Simulation summary

DFT-PBEsol run on Hf4GeSi (I422) finished: lowest ω_opt(Γ) (< 0 if imaginary) = 101.1 cm^-1
MACE-MPA-0 (machine-learned potential) run on Ca2LaZn2Ga2 (R-3m) finished: lowest ω_opt(Γ) (< 0 if imaginary) = 49.18 cm^-1